Simulation summary

GW (G0W0@r2SCAN) gives Mg2Cd2S3Se [P3m1] a calculated Eg (direct) of 2.713 eV.
DFT (LDA) gives K₂HfBr₆ (potassium hexabromohafnate) [C2/m, no. 12] (in the unit cell of Tl₂HfBr₆) a calculated VBM–CBM gap of 3.0 eV.
DFT-PBEsol predicts that Sc₂NbB₆ [P6/mmm, no. 191] has a cell volume per atom of 9 Å³/atom.
DFT (r2SCAN) predicts that Ir₅Ni [P4/mmm, no. 123] has a cell volume per atom of 14 Å³/atom.
r2SCAN+D3(BJ)-ATM gives AgBC₄N₄ (silver tetracyanoborate) [P4̄3m, no. 215] a static dielectric constant κ of 3.
optB86b-vdW+U predicts that GdVO₄ (gadolinium vanadate) [P4/nbm, no. 125] has a net magnetization of 1.2 μ_B/atom.
r2SCAN+rVV10 gives Cu4SnPbS6 [Cm] a DOS within ~0.4 eV of EF of 0.392 states/eV per atom.
DFT (r2SCAN) predicts that Mo₃PtSe₈ [R3̄, no. 148] has a crystallographic density Dx of 7.713 g cm⁻³, an average nearest-neighbour interatomic distance of 2.563 angstrom, a length of lattice vector a of 8.807 angstrom, a cell length c of 10.72 angstrom and a mean Pt-site bond distance (CN = 6) of 2.593 angstrom.
DFT (r2SCAN) predicts that Ti₃Mo₃AgCu [R3, no. 146] has a formation energy from the elements of 0.1 eV/atom.
DFT-PBEsol predicts that ZnPb₃S₄ [C2/m, no. 12] has an orientationally averaged effective hole mass (harmonic average) of 0.233 m0, an isotropic shear modulus μ (Hill approximation) of 17.66 GPa, a modulus of elasticity (Hill average) of 46.27 GPa, a νH of 0.310 and a longitudinal sound speed in the polycrystalline material of 2.972 km/s.
DFT-PBEsol gives Ta₂Ru₃IrAl₂ [P4mm, no. 99] a lowest Γ-point phonon frequency excluding acoustic modes (imaginary reported as negative) of 68.58 cm⁻¹.
hybrid DFT (HSE06) predicts that KY₂NbO₆ [C2/m, no. 12] has a calculated Eg (direct) of 5.375 eV.